{"compound": "LuSeO3F", "space_group": "P21/m", "system": "(010) surface, 6.9 Å film", "method": "r2SCAN meta-GGA", "theoretical VBM–CBM gap [eV]": 4.73}
{"compound": "Au₂AgCuIn intermetallic", "space_group": "R3m", "system": "(11-20) slab, film thickness 8.9 Å", "method": "optPBE-vdW", "theoretical VBM–CBM gap [eV]": 0.00}